Calculated properties

crystal  space group  case  functional  computed minimum direct band gap [eV]
MgTiIrAl  F-43m  biaxial ε∥ = +2.4%, (001) plane  SCAN  1.274
Cu2Ga2STe3  C2  +5.4% shear deformation between [100] and [010]  MS1  0.454
half-Heusler TiCoAs  -  -  HSE06 hybrid DFT  2.692
CdAl4As4Te  R3m  -  r2SCAN meta-GGA  1.271